crystal; functional; log10 of the selectivity ratio in favor of oxide
BCl3, 120 °C; B3LYP-D3(BJ) energies with OrbMol vibrations in transition-state theory; -4.71